Calculated properties

* titanium nitride [Fm-3m], suspended (100)-oriented film, 0.64 nm in thickness,, 3-atomic-layer slab, ordered Cl adsorption on the top side at a coverage of 5.6 × 10¹⁴ atoms/cm², conduction along [011] at 300 K: RPBE on rescaled r2SCAN geometries (remark: not checked against measurements) Sharvin conductance per unit width with EF shifted by -0.2 eV 7.03 G₀/nm, Sharvin conductance per unit width with EF shifted by -0.1 eV 7.09 G₀/nm, Sharvin conductance per unit width with EF shifted by +0.1 eV 7.58 G₀/nm, Sharvin conductance per unit width with EF shifted by +0.2 eV 8.86 G₀/nm
* silver [Fm-3m], suspended (110)-oriented film, 1.74 nm in thickness,, conduction along [001] at 300 K, 12 atomic planes thick: r2SCAN (remark: not checked against measurements) ballistic conductance per unit width 17.4 G₀/nm, ballistic conductance normalised to cross-sectional area 0.776 ×10¹⁵ S/m², bulk-normalized ballistic conductance per area 0.906, (σ/τ)/(σ/τ)_bulk at equal constant τ 0.752
* scandium trialuminide [Pm-3m], suspended (110)-oriented film, 0.43 nm in thickness,, 3 atomic planes, both outermost planes Al, [1-10] transport at 300 K: RPBE on rescaled r2SCAN geometries (remark: not checked against measurements; functionals differ widely on its moments) ballistic conductance per unit width 3.37 G₀/nm, ballistic conductance normalised to cross-sectional area 0.596 ×10¹⁵ S/m², bulk-normalized ballistic conductance per area 1.06, (σ/τ)/(σ/τ)_bulk at equal constant τ 0.862, fraction of the ballistic conductance carried by the more conductive spin channel 55 %
* niobium arsenide [I41md], suspended (100)-oriented film, 0.69 nm in thickness,, 4-atomic-layer slab, ordered H adsorption on the top side at a coverage of 2.4 × 10¹⁴ atoms/cm², conduction along [001] at 300 K: PBEsol + non-self-consistent spin-orbit coupling on rescaled r2SCAN geometries (remark: not checked against measurements; a slightly lower magnetic state may exist) Sharvin conductance per unit width with EF shifted by -0.2 eV 0.955 G₀/nm, Sharvin conductance per unit width with EF shifted by -0.1 eV 1.68 G₀/nm, Sharvin conductance per unit width with EF shifted by +0.1 eV 2.62 G₀/nm, Sharvin conductance per unit width with EF shifted by +0.2 eV 1.93 G₀/nm
* AlIr [Pm-3m], suspended (110)-oriented film, 1.91 nm in thickness,, conduction along [1-10] at 300 K, 9 atomic planes thick: PBEsol + non-self-consistent spin-orbit coupling on rescaled r2SCAN geometries (remark: not checked against measurements) ballistic conductance per unit width 6.15 G₀/nm, ballistic conductance normalised to cross-sectional area 0.250 ×10¹⁵ S/m², bulk-normalized ballistic conductance per area 0.817, (σ/τ)/(σ/τ)_bulk at equal constant τ 0.622
* tantalum [Im-3m], suspended (110)-oriented film, 2.34 nm in thickness,, conduction along [001] at 300 K, 10 atomic planes thick: r2SCAN (remark: not checked against measurements) Sharvin conductance per unit width with EF shifted by -0.2 eV 53.2 G₀/nm, Sharvin conductance per unit width with EF shifted by -0.1 eV 51.1 G₀/nm, Sharvin conductance per unit width with EF shifted by +0.1 eV 47.2 G₀/nm, Sharvin conductance per unit width with EF shifted by +0.2 eV 44.2 G₀/nm
* platinum [Fm-3m], suspended (110)-oriented film, 1.11 nm in thickness,, conduction along [1-10] at 300 K, 8 atomic planes thick: PBEsol (remark: not checked against measurements) Sharvin conductance per unit width with EF shifted by -0.2 eV 25.3 G₀/nm, Sharvin conductance per unit width with EF shifted by -0.1 eV 26.7 G₀/nm, Sharvin conductance per unit width with EF shifted by +0.1 eV 24.7 G₀/nm, Sharvin conductance per unit width with EF shifted by +0.2 eV 21.4 G₀/nm
* rhodium silicide [P213], suspended (111)-oriented film, 0.54 nm in thickness,, 8 atomic layers thick, inequivalent surfaces, Rh termination on top, cleaved 0.81 Å above the next Si plane, current in the [10-1] direction at 300 K: PBEsol on rescaled r2SCAN geometries (remark: not checked against measurements) Sharvin conductance per unit width with EF shifted by -0.2 eV 1.85 G₀/nm, Sharvin conductance per unit width with EF shifted by -0.1 eV 2.39 G₀/nm, Sharvin conductance per unit width with EF shifted by +0.1 eV 2.27 G₀/nm, Sharvin conductance per unit width with EF shifted by +0.2 eV 1.86 G₀/nm
* cobalt disilicide [Fm-3m], suspended (100)-oriented film, 0.71 nm in thickness,, 5 atomic layers, Si-terminated on both sides, ordered F adlayer of 7.1 atoms/nm² on the top surface, T = 300 K, transport along [011]: r2SCAN (remark: not checked against measurements) Sharvin conductance per unit width with EF shifted by -0.2 eV 7.55 G₀/nm, Sharvin conductance per unit width with EF shifted by -0.1 eV 6.82 G₀/nm, Sharvin conductance per unit width with EF shifted by +0.1 eV 6.91 G₀/nm, Sharvin conductance per unit width with EF shifted by +0.2 eV 6.71 G₀/nm
* tungsten [Im-3m], suspended (110)-oriented film, 1.79 nm in thickness,, conduction along [001] at 300 K, 8 atomic planes thick: PBEsol on rescaled r2SCAN geometries (remark: not checked against measurements) Sharvin conductance per unit width with EF shifted by -0.2 eV 25.3 G₀/nm, Sharvin conductance per unit width with EF shifted by -0.1 eV 24.9 G₀/nm, Sharvin conductance per unit width with EF shifted by +0.1 eV 27.8 G₀/nm, Sharvin conductance per unit width with EF shifted by +0.2 eV 29.1 G₀/nm
* ruthenium [P63/mmc], suspended (10-10)-oriented film, 1.88 nm in thickness,, thickness 16 atomic layers, two Ru-terminated surfaces, each cut 0.78 Å above the underlying layer, T = 300 K, I ∥ [0001]: r2SCAN (remark: not checked against measurements; magnetic here, unlike the bulk, perhaps spuriously; functionals differ widely on its moments) Sharvin conductance per unit width with EF shifted by -0.2 eV 29.8 G₀/nm, Sharvin conductance per unit width with EF shifted by -0.1 eV 28.1 G₀/nm, Sharvin conductance per unit width with EF shifted by +0.1 eV 26.0 G₀/nm, Sharvin conductance per unit width with EF shifted by +0.2 eV 26.9 G₀/nm
* niobium [Im-3m], suspended (100)-oriented film, 1.83 nm in thickness,, conduction along [011] at 300 K, 11 atomic planes thick: PBEsol + non-self-consistent spin-orbit coupling on rescaled r2SCAN geometries (remark: not checked against measurements) ballistic conductance per unit width 26.0 G₀/nm, ballistic conductance normalised to cross-sectional area 1.12 ×10¹⁵ S/m², bulk-normalized ballistic conductance per area 0.583, (σ/τ)/(σ/τ)_bulk at equal constant τ 0.481
* osmium [P63/mmc], suspended (10-10)-oriented film, 0.47 nm in thickness,, thickness 4 atomic layers, two Os-terminated surfaces, each cut 0.79 Å above the underlying layer, T = 300 K, I ∥ [0001]: r2SCAN (remark: not checked against measurements) ballistic conductance per unit width 10.0 G₀/nm, ballistic conductance normalised to cross-sectional area 1.64 ×10¹⁵ S/m², bulk-normalized ballistic conductance per area 1.14, (σ/τ)/(σ/τ)_bulk at equal constant τ 0.767
* tungsten disilicide [I4/mmm], suspended (110)-oriented film, 0.91 nm in thickness,, conduction along [1-10] at 300 K, 4 atomic planes thick: r2SCAN (remark: not checked against measurements) ballistic conductance per unit width 6.70 G₀/nm, ballistic conductance normalised to cross-sectional area 0.571 ×10¹⁵ S/m², bulk-normalized ballistic conductance per area 4.36, (σ/τ)/(σ/τ)_bulk at equal constant τ 2.68
* gold [Fm-3m], suspended (111)-oriented film, 1.43 nm in thickness,, conduction along [1-21] at 300 K, 6 atomic planes thick: PBEsol + non-self-consistent spin-orbit coupling on rescaled r2SCAN geometries (remark: not checked against measurements) ballistic conductance per unit width 15.9 G₀/nm, ballistic conductance normalised to cross-sectional area 0.873 ×10¹⁵ S/m², bulk-normalized ballistic conductance per area 0.988, (σ/τ)/(σ/τ)_bulk at equal constant τ 0.974
* niobium disilicide [P6222], suspended (0001)-oriented film, 0.22 nm in thickness,, 1 monolayer, 300 K, transport along [10-10]: PBEsol on rescaled r2SCAN geometries (remark: not checked against measurements; another spin state competes) ballistic conductance per unit width 5.62 G₀/nm, ballistic conductance normalised to cross-sectional area 1.99 ×10¹⁵ S/m², bulk-normalized ballistic conductance per area 5.71, (σ/τ)/(σ/τ)_bulk at equal constant τ 8.34, relative contribution of the majority spin channel to the total ballistic conductance 52 %
* molybdenum [Im-3m], suspended (110)-oriented film, 0.22 nm in thickness,, 1 monolayer, 300 K, transport along [1-1-1]: RPBE on rescaled r2SCAN geometries (remark: not checked against measurements; the relaxation wasn't fully converged; functionals differ widely on its moments) ballistic conductance per unit width 10.6 G₀/nm, ballistic conductance normalised to cross-sectional area 3.68 ×10¹⁵ S/m², bulk-normalized ballistic conductance per area 3.01, (σ/τ)/(σ/τ)_bulk at equal constant τ 2.48
* copper dialuminide [I4/mcm], suspended (100)-oriented film, 0.5 nm in thickness,, atomic layers: 5, termination: Al on both faces, as-cut spacing to next Al layer: 1.09 Å, temperature: 300 K, transport direction: [010]: r2SCAN (remark: not checked against measurements) ballistic conductance per unit width 8.73 G₀/nm, ballistic conductance normalised to cross-sectional area 1.35 ×10¹⁵ S/m², bulk-normalized ballistic conductance per area 1.46, (σ/τ)/(σ/τ)_bulk at equal constant τ 1.33
* rhodium [Fm-3m], suspended (110)-oriented film, 0.67 nm in thickness,, 5-atomic-layer slab, ordered Cl adsorption on the top side at a coverage of 9.8 × 10¹⁴ atoms/cm², conduction along [001] at 300 K: RPBE on rescaled r2SCAN geometries (remark: not checked against measurements; functionals differ widely on its moments; the adsorbed atoms are so close that they probably repel and overlap) ballistic conductance per unit width 11.8 G₀/nm, ballistic conductance normalised to cross-sectional area 1.34 ×10¹⁵ S/m², bulk-normalized ballistic conductance per area 0.577, (σ/τ)/(σ/τ)_bulk at equal constant τ 0.257, relative contribution of the majority spin channel to the total ballistic conductance 48 %, G_bal/G_bal,clean along the same crystal direction 0.864
* molybdenum phosphide [P-6m2], suspended (0001)-oriented film, 3.98 nm in thickness,, 25 atomic planes, both outermost planes Mo, [1-100] transport at 300 K: RPBE on rescaled r2SCAN geometries (remark: not checked against measurements) Sharvin conductance per unit width with EF shifted by -0.2 eV 30.0 G₀/nm, Sharvin conductance per unit width with EF shifted by -0.1 eV 30.8 G₀/nm, Sharvin conductance per unit width with EF shifted by +0.1 eV 28.9 G₀/nm, Sharvin conductance per unit width with EF shifted by +0.2 eV 28.2 G₀/nm
* AlPt [P213], suspended (100)-oriented film, 2.19 nm in thickness,, at 300 K, transport along the better-conducting in-plane <100> axis, 18 atomic layers thick, two Al/Pt surfaces each cut 0.92 Å above the adjacent Al/Pt layer: r2SCAN (remark: not checked against measurements) ballistic conductance per unit width 5.52 G₀/nm, ballistic conductance normalised to cross-sectional area 0.195 ×10¹⁵ S/m², bulk-normalized ballistic conductance per area 0.963, (σ/τ)/(σ/τ)_bulk at equal constant τ 0.994
* molybdenum disilicide [I4/mmm], suspended (001)-oriented film, 1.95 nm in thickness,, 15-atomic-layer slab, both surfaces Si-terminated, unrelaxed spacing of 1.29 Å to the subsurface Mo layer, T = 300 K, transport along [010]: RPBE on rescaled r2SCAN geometries (remark: not checked against measurements) Sharvin conductance per unit width with EF shifted by -0.2 eV 6.49 G₀/nm, Sharvin conductance per unit width with EF shifted by -0.1 eV 4.75 G₀/nm, Sharvin conductance per unit width with EF shifted by +0.1 eV 5.61 G₀/nm, Sharvin conductance per unit width with EF shifted by +0.2 eV 7.32 G₀/nm
* iridium [Fm-3m], suspended (111)-oriented film, 1.78 nm in thickness,, 8-atomic-layer slab, ordered H adsorption on the top side at a coverage of 7.8 × 10¹⁴ atoms/cm², conduction along [10-1] at 300 K: RPBE on rescaled r2SCAN geometries (remark: not checked against measurements) ballistic conductance per unit width 32.0 G₀/nm, ballistic conductance normalised to cross-sectional area 1.38 ×10¹⁵ S/m², bulk-normalized ballistic conductance per area 0.692, (σ/τ)/(σ/τ)_bulk at equal constant τ 0.525, G_bal/G_bal,clean along the same crystal direction 0.815
* AlMo3 [Pm-3n], suspended (100)-oriented film, 0.19 nm in thickness,, 1 atomic layer, both faces Al/Mo-terminated, 300 K, current along the more conductive in-plane <100> axis: RPBE on rescaled r2SCAN geometries (remark: not checked against measurements; functionals differ widely on its moments; very sensitive to the Fermi level) ballistic conductance per unit width 4.54 G₀/nm, ballistic conductance normalised to cross-sectional area 1.88 ×10¹⁵ S/m², bulk-normalized ballistic conductance per area 3.33, (σ/τ)/(σ/τ)_bulk at equal constant τ 6.90, fraction of the ballistic conductance carried by the more conductive spin channel 50 %
* rhodium aluminide [Pm-3m], suspended (110)-oriented film, 2.95 nm in thickness,, conduction along [1-10] at 300 K, 14 atomic planes thick: PBEsol + non-self-consistent spin-orbit coupling on rescaled r2SCAN geometries (remark: not checked against measurements) ballistic conductance per unit width 13.7 G₀/nm, ballistic conductance normalised to cross-sectional area 0.362 ×10¹⁵ S/m², bulk-normalized ballistic conductance per area 0.858, (σ/τ)/(σ/τ)_bulk at equal constant τ 0.731
* ruthenium monosilicide [Pm-3m], suspended (110)-oriented film, 0.82 nm in thickness,, conduction along [001] at 300 K, 4 atomic planes thick: RPBE on rescaled r2SCAN geometries (remark: not checked against measurements) Sharvin conductance per unit width with EF shifted by -0.2 eV 8.01 G₀/nm, Sharvin conductance per unit width with EF shifted by -0.1 eV 8.20 G₀/nm, Sharvin conductance per unit width with EF shifted by +0.1 eV 8.52 G₀/nm, Sharvin conductance per unit width with EF shifted by +0.2 eV 8.43 G₀/nm
* titanium monosilicide [Pnma], suspended (001)-oriented film, 0.75 nm in thickness,, [010] transport at 300 K, slab of 12 atomic layers, each face cut at a mixed Si–Ti layer 1.13 Å above the next such layer: r2SCAN (remark: not checked against measurements; very sensitive to the Fermi level) ballistic conductance per unit width 2.76 G₀/nm, ballistic conductance normalised to cross-sectional area 0.285 ×10¹⁵ S/m², bulk-normalized ballistic conductance per area 1.14, (σ/τ)/(σ/τ)_bulk at equal constant τ 0.703
* tungsten carbide [P-6m2], suspended (10-10)-oriented film, 1.26 nm in thickness,, thickness: 10 atomic layers, surfaces: nonequivalent, top termination: C, temperature: 300 K, current direction: [0001]: PBEsol + non-self-consistent spin-orbit coupling on rescaled r2SCAN geometries (remark: not checked against measurements; functionals differ widely on its moments) Sharvin conductance per unit width with EF shifted by -0.2 eV 10.1 G₀/nm, Sharvin conductance per unit width with EF shifted by -0.1 eV 10.0 G₀/nm, Sharvin conductance per unit width with EF shifted by +0.1 eV 9.96 G₀/nm, Sharvin conductance per unit width with EF shifted by +0.2 eV 9.75 G₀/nm
* tantalum nitride [P-6m2], suspended (0001)-oriented film, 1.01 nm in thickness,, 7 atomic planes, both outermost planes Ta, [11-20] transport at 300 K: r2SCAN (remark: not checked against measurements; magnetic here, unlike the bulk, perhaps spuriously; functionals differ widely on its moments; another spin state competes) ballistic conductance per unit width 6.48 G₀/nm, ballistic conductance normalised to cross-sectional area 0.497 ×10¹⁵ S/m², bulk-normalized ballistic conductance per area 13.9, (σ/τ)/(σ/τ)_bulk at equal constant τ 13.5, relative contribution of the majority spin channel to the total ballistic conductance 18 %
* CoAl [Pm-3m], free-standing 4.99 nm thick (110) film, 25 atomic layers, 300 K, current along [001]: r2SCAN on rescaled PBEsol geometries (remark: not checked against measurements) Sharvin conductance per unit width with EF shifted by -0.2 eV 26.2 G₀/nm, Sharvin conductance per unit width with EF shifted by -0.1 eV 27.3 G₀/nm, Sharvin conductance per unit width with EF shifted by +0.1 eV 32.7 G₀/nm, Sharvin conductance per unit width with EF shifted by +0.2 eV 43.3 G₀/nm
* nickel monosilicide [Pnma], suspended (100)-oriented film, 3.07 nm in thickness,, 48-atomic-layer slab, both surfaces Si-terminated, unrelaxed spacing of 0.87 Å to the subsurface Ni layer, T = 300 K, transport along [001]: r2SCAN (remark: not checked against measurements) ballistic conductance per unit width 15.5 G₀/nm, ballistic conductance normalised to cross-sectional area 0.391 ×10¹⁵ S/m², bulk-normalized ballistic conductance per area 0.778, (σ/τ)/(σ/τ)_bulk at equal constant τ 0.536
* ruthenium aluminide [Pm-3m], suspended (100)-oriented film, 3.13 nm in thickness,, 21 atomic planes, both outermost planes Al, [010] transport at 300 K: RPBE on rescaled r2SCAN geometries (remark: not checked against measurements) ballistic conductance per unit width 43.9 G₀/nm, ballistic conductance normalised to cross-sectional area 1.07 ×10¹⁵ S/m², bulk-normalized ballistic conductance per area 0.865, (σ/τ)/(σ/τ)_bulk at equal constant τ 0.833